Simulation summary

orthorhombic RbCuS (Pnma, no. 62) by r²SCAN+rVV10 → closest Cu–S contact distance 2.14 Å, closest Rb–S contact distance 3.26 Å
orthorhombic Sr3Pt2Au2Ge4 (Immm, no. 71) by r²SCAN → Pt 5d electron count per atom (filled states) 9.1, platinum 5d band centre (filled states only, Fermi level at zero) -3.72 eV, Au 5d electron count per atom (filled states) 9.7, gold 5d band centre (filled states only, Fermi level at zero) -5.10 eV, Ge 4s electron count per atom (filled states) 1.6, germanium 4s band centre (filled states only, Fermi level at zero) -8.94 eV
orthorhombic CaIn2Se4 (Cccm, no. 66) by r²SCAN+rVV10 → elastic stiffness constant C44 8.9 GPa, elastic stiffness constant C55 17.0 GPa, elastic stiffness constant C66 19.8 GPa
cubic TiAl7 (Fm-3m, no. 225) by r²SCAN → formation energy from the elements -0.15 eV per atom
tetragonal CrNi6Ir (I4/mmm, no. 139) by r²SCAN → average interband ε₂ between 800 and 2500 nm 64
monoclinic Ba6Ca2RuIr3O18 (Cm, no. 8) by r²SCAN → magnetic moment per atom 0.00 Bohr magnetons per atom
trigonal CrSbPoO6 (P-31c, no. 163) by r²SCAN+U → O quadrupolar coupling magnitude 5.80 MHz, highest nuclear quadrupole resonance frequency of oxygen 1.61 MHz
rhombohedral Ba4CeMn3O12 (R-3m, no. 166) by r²SCAN+U → formation energy from the elements -2.80 eV per atom